DFT results

1. unsupported (001) nanosheet comprising 6 cationic layers of m-HfO2 (P21/c), H2O uptake: 4 per 26 Å² per face: one-shot HSE06 on r2SCAN+rVV10 orbitals and geometries (remark: not checked against measurements) E − E_ref (ref.: bulk monoclinic P21/c with isolated H2O at 0 K) -181.8 meV per cation
2. MoF2Cl + F channel of gas-phase MoF3Cl dissociation: B2GP-PLYP-D3(BJ)//ωB97X-D3(BJ) (remark: not checked against measurements) BDE(0 K) 4.57 eV